At the rev-vdW-DF2 level, an ordered monolayer of the carboxylic acid C7H5F9O2 (R-COOH → RCOO* + ½ H2, R = 1H,1H,2H,2H-perfluorohexyl) on bare (110) surface of RuAl (packing density 2.66 molecules/nm², 1 per supercell) (remark: this kind of calculation missed its lab check; r2SCAN+rVV10's magnetism here may be an artefact; such tilts were far too large) shows a chain tilt angle from the surface normal of 63 °.